First-principles data

CuCo$_2$O$_4$ [I4$_1$/amd] | r2SCAN+U | volume 9.2 Å³ per atom
HfTe$_2$ [R$\bar{3}$m] | r2SCAN+rVV10 | volume 31.8 Å³ per atom
ScPd$_5$As [P4/mmm] | r²SCAN | volume 16.0 Å³ per atom
C$_{10}$H$_8$N$_2$O$_8$ [P2$_1$/c] | r2SCAN+rVV10 | volume 9.2 Å³ per atom
Sc$_2$PtCu [Fm$\bar{3}$m] | r²SCAN | volume 17.3 Å³ per atom
FrKBr$_2$ [R$\bar{3}$m] | r2SCAN+rVV10 | volume 41.8 Å³ per atom
SrIr$_2$Ga$_2$ [Fddd] | r²SCAN | volume 20.4 Å³ per atom
Sc$_3$Zr$_3$MnTe$_2$ [P$\bar{6}$2m] | r²SCAN | volume 21.7 Å³ per atom
CeTh$_2$N$_4$ [Pbam] | r²SCAN | volume 16.5 Å³ per atom
NiAu$_2$Zn [P4/mmm] | r²SCAN | volume 14.7 Å³ per atom
Sc$_2$Ir$_6$C [Fm$\bar{3}$m] | r²SCAN | volume 14.1 Å³ per atom
YSc$_2$Se$_3$ [Immm] | r²SCAN | volume 21.6 Å³ per atom